Simulation summary

scalar-relativistic r²SCAN run on an isolated pair of neutral N and Ti atoms, lowest electronic state found, spin-unrestricted finished: excess of α over β electrons at an interatomic distance of 1.4 Å = 1
scalar-relativistic CCSD(T) run on iron–osmium neutral-atom pair in isolation, for the lowest-energy unrestricted determinant found (remark: less sure, as one determinant describes the pair poorly; unlike r2SCAN's) finished: excess of α over β electrons at an interatomic distance of 1.6 Å = 2